DFT results

According to PET-MAD-S 1.6 (machine-learned potential), a neutral Pd$_{\mathrm{Mg}}$ center (14-fold site) in Al1 Mg3 Pd4 in I4/mmm (32-atom cell, from the pure elements) has a defect formation energy of 0.7 eV. At the SCAN+rVV10 level, a neutral Co-on-Al antisite (next to 6 Al and 4 Co) in ScCo4Al8 in I4/mmm (26-atom cell, from the pure elements) (remark: doubtful: it includes the strain energy of another functional's geometry) shows a defect formation energy of 0.7 eV. According to r2SCAN, a neutral As$_{\mathrm{In}}$ center (site 2 of 4) in ordered InP$_{0.5}$As$_{0.5}$ in Cm (32-atom cell, from the pure elements) has a defect formation energy of 2.2 eV. According to PET-OMat-S (machine-learned potential), a neutral Cl vacancy (next to 2 Cl) in Rb2AgCl7 in C2/m (40-atom cell, from the pure elements) has a defect formation energy of 1.4 eV. According to rMS-RPBEl, a neutral Va$_{\mathrm{Bi}}$ center in Bi1 P1 in P2/m (32-atom cell, Bi-rich) (remark: doubtful: it includes the strain energy of another functional's geometry) has a defect formation energy of 1.3 eV. According to PET-OMAD-S (machine-learned potential), a neutral Va$_{\mathrm{Te}}$ center in Bi1 La6 Sb3 Te2 in P$\bar{1}$ (36-atom cell, from the pure elements) has a defect formation energy of 3.0 eV. At the PET-OMAD-S (machine-learned potential) level, a neutral Ca$_{\mathrm{Ba}}$ center in Ba1 Ca1 Ga1 Ir1 in R3m (28-atom cell, from the pure elements) shows a defect formation energy of -0.2 eV. At the r²SCAN+SOC level, a neutral Va$_{\mathrm{Rh}}$ center (site 1 of 2) in Al5 Pd1 Rh4 in P4/mmm (40-atom cell, from the pure elements) (remark: doubtful: it includes the strain energy of another functional's geometry) shows a defect formation energy of 2.3 eV. At the r2SCAN level, a neutral Rh vacancy (14-fold site) in HfRh3Ge2 in P63/mmc (36-atom cell, from the pure elements) shows a defect formation energy of 1.9 eV. According to PBEsol, a neutral H$_{\mathrm{i}}$ center in As1 Co1 Hf1 in Pnma (24-atom cell, from the pure elements) has a defect formation energy of 0.4 eV. At the SG4 level, a neutral Pt vacancy in PtNi3Al4 in I4/mmm (32-atom cell, from the pure elements) (remark: doubtful: it includes the strain energy of another functional's geometry) shows a defect formation energy of 2.1 eV. According to r²SCAN+D3(BJ), a neutral Va$_{\mathrm{Nb}}$ center (site 1 of 4) in C1 N5 Nb4 Ti2 in P1 (36-atom cell, from the pure elements) has a defect formation energy of 1.5 eV. According to r²SCAN+SOC, a neutral S vacancy (4-fold site) in Sc2HfS4 in Cmmm (28-atom cell, from the pure elements) (remark: doubtful: it includes the strain energy of another functional's geometry) has a defect formation energy of 4.4 eV. According to PBEsol, a neutral In vacancy (8-fold site) in La9Ru4In5 in I4/mmm (36-atom cell, from the pure elements) has a defect formation energy of 1.9 eV. At the PBEsol level, a neutral W$_{\mathrm{Nb}}$ center (site 2 of 2) in Al12 Nb2 Ti1 W1 in Cmm2 (48-atom cell, from the pure elements) shows a defect formation energy of 1.1 eV. At the OFR2 level, a neutral Si$_{\mathrm{i}}$ center in La1 Si3 Sr1 in Cmcm (30-atom cell, from the pure elements) (remark: doubtful: it includes the strain energy of another functional's geometry) shows a defect formation energy of 2.3 eV. According to PBEsol, a neutral N$_{\mathrm{i}}$ center in tetragonal CsO$_{2}$ in I4/mmm (24-atom cell, Cs-rich) has a defect formation energy of -1.1 eV. According to PET-OMAD-S (machine-learned potential), a neutral Cd$_{\mathrm{Hg}}$ center (next to 3 S and 1 Te) in ordered Cd$_{0.5}$Hg$_{0.5}$S$_{0.5}$Te$_{0.5}$ in R3m (32-atom cell, from the pure elements) has a defect formation energy of -0.7 eV. At the r²SCAN-L level, a neutral Rh$_{\mathrm{Ir}}$ center in Ca2 Ir1 Rh3 in R$\bar{3}$m (24-atom cell, from the pure elements) (remark: doubtful: it includes the strain energy of another functional's geometry) shows a defect formation energy of 0.2 eV. At the PBEsol level, a neutral Sb$_{\mathrm{i}}$ center in C1 Sb2 Ti6 in P$\bar{6}$2m (27-atom cell, from the pure elements) shows a defect formation energy of 1.3 eV. At the PBEsol level, a neutral Va$_{\mathrm{I}}$ center (next to 6 Cs) in Cs3 I5 Mn1 in I4/mcm (36-atom cell, from the pure elements) shows a defect formation energy of 2.5 eV. At the PBEsol level, a neutral Mn$_{\mathrm{Cu}}$ center in Al4 Cu1 Mn3 in P4/mmm (32-atom cell, from the pure elements) (remark: doubtful) shows a defect formation energy of 0.1 eV. According to mBEEF, a neutral Sn$_{\mathrm{Pt}}$ center (site 2 of 2) in La5 Pt2 Sn1 in Fmmm (32-atom cell, from the pure elements) (remark: doubtful: it includes the strain energy of another functional's geometry) has a defect formation energy of 1.0 eV. According to r²SCAN+SOC, a neutral Bi vacancy (site 2 of 2) in Ba8Bi5Se in I-4 (28-atom cell, from the pure elements) (remark: doubtful: it includes the strain energy of another functional's geometry) has a defect formation energy of 2.1 eV. According to r²SCAN+D4, a neutral Va$_{\mathrm{In}}$ center (site 3 of 3) in Al3 Ga1 In3 P7 in Imm2 (28-atom cell, from the pure elements) has a defect formation energy of 4.8 eV. At the HSE06 level, a neutral Va$_{\mathrm{Zn}}$ center in Be1 S2 Zn1 in I$\bar{4}$2d (32-atom cell, from the pure elements) (remark: doubtful: it includes the strain energy of another functional's geometry) shows a defect formation energy of 4.5 eV. According to HSE06, a neutral Va$_{\mathrm{V}}$ center (3-fold site) in N6 Nb1 Ta2 V3 in P$\bar{6}$ (36-atom cell, from the pure elements) (remark: doubtful: it includes the strain energy of another functional's geometry) has a defect formation energy of 4.9 eV. According to BEEF-vdW, a neutral Va$_{\mathrm{S}}$ center (site 2 of 3) in Cd5 S4 Se2 Zn1 in Pmm2 (24-atom cell, from the pure elements) (remark: doubtful: it includes the strain energy of another functional's geometry) has a defect formation energy of 2.2 eV. According to PET-MAD-S 1.6 (machine-learned potential), a neutral Va$_{\mathrm{Sn}}$ center in Cu2 Pd1 Sn1 in Pmn2$_{1}$ (32-atom cell, from the pure elements) has a defect formation energy of 1.9 eV. At the SevenNet-l3i5 (machine-learned potential) level, a neutral Hf$_{\mathrm{Ni}}$ center in Ge1 Hf4 Ni1 in I422 (24-atom cell, from the pure elements) shows a defect formation energy of 2.3 eV. At the MACE-MPA-0 (machine-learned potential) level, a neutral Va$_{\mathrm{K}}$ center in K1 Na2 O3 P1 S1 in Cm (32-atom cell, from the pure elements) shows a defect formation energy of 2.3 eV. At the r2SCAN level, a neutral Cu$_{\mathrm{W}}$ center (14-fold site) in Cu4 W1 in Pm (30-atom cell, Cu-rich) shows a defect formation energy of 0.9 eV.